First-principles data

When K<sub>2</sub>Li<sub>2</sub>NpS<sub>4</sub> [C2/m, #12] is calculated with r²SCAN, the mean Bader charge (K) is 0.83 e, the mean Bader charge (Li) is 0.87 e, the mean Bader charge (Np) is 2.04 e and the mean Bader charge (S) is -1.36 e.

When the 189Os Mössbauer spectrum of K3Cd2OsO6 [C2/m] is calculated with r²SCAN, the isomer shift against a source of ¹⁸⁹Ir (Os) is -0.12 mm/s.

We ran r2SCAN+rVV10 on C<sub>10</sub>H<sub>11</sub>BrN<sub>4</sub> [P-1, #2] and found that its elastic constant (C24) is -2.8 GPa, its elastic constant (C25) is 2.3 GPa, its elastic constant (C26) is -2.0 GPa, its elastic constant (C34) is -6.4 GPa, its elastic constant (C35) is 1.9 GPa and its elastic constant (C36) is -1.8 GPa.

When the Mössbauer signal from 121Sb nuclei in La<sub>2</sub>Pd<sub>5</sub>Sb<sub>3</sub> [Cmc2<sub>1</sub>, #36] is calculated with r²SCAN, the mean isomer shift against InSb is 1.67 mm/s.

When Zr2CoCuGe2 [P3m1] is calculated with r²SCAN, the interband ε2 (3 eV) is 16 and the interband ε2 (5 eV) is 12.

When Bi<sub>3</sub>(O<sub>2</sub>)(PO<sub>4</sub>)<sub>3</sub> [C2, #5] is calculated with r2SCAN shifted to the HSE06 gap, the refractive index at long wavelengths is 1.82, the electronic permittivity is 3.32, the refractive index at 589 nm is 1.85, the birefringence at long wavelengths is 0.078, the birefringence at 589 nm is 0.082 and the Abbe number is 43.

When YInSe<sub>3</sub> [R3m, #160] is calculated with r2SCAN+rVV10, the bulk modulus is 36 GPa.

When YCo<sub>2</sub>Si<sub>2</sub> [I4/mmm, #139] is calculated with r²SCAN, the nearest neighbours (Co–Si) is 2.25 Å and the nearest neighbours (Y–Si) is 3.00 Å.

We ran r²SCAN on Zr2Ni6Zn [P-3m1] and found that its electrons per atom (filled shells, Zr 4d) is 3.2, its band centre from the Fermi level (filled shells, Zr 4d) is -2.68 eV, its electrons per atom (filled shells, Ni 3d) is 8.9, its band centre from the Fermi level (filled shells, Ni 3d) is -2.05 eV, its electrons per atom (filled shells, Zn 3d) is 9.9 and its band centre from the Fermi level (filled shells, Zn 3d) is -7.40 eV.

We ran r2SCAN+rVV10 on TlCuTcBr<sub>6</sub> [P312, #149] and found that its formation energy is -0.57 eV per atom.

We ran r2SCAN+rVV10 on Na<sub>2</sub>PdCl<sub>5</sub> [Cmcm, #63] and found that its unscreened plasma energy of free electrons is 2.35 eV, its least unscreened plasma energy over polarisations is 0.10 eV, its lowest plasmon is 2.58 eV, its interband onset is 7.82 eV, its width of clear window above plasmon is 5.24 eV and its sunlight absorbed by an opaque piece is 67 %.

When CePrO<sub>2</sub>Te [I4mm, #107] is calculated with r²SCAN, the electron effective mass is 2.10 electron masses.